Within GFN1-xTB (tight binding), hexagonal close-packed Sn is found to have an E − E(diamond structure) of -1190 meV per atom. Within PW91, hexagonal diamond Si (P6₃/mmc, no. 194) is found to have an E − E(diamond structure) of 11.53 meV per atom.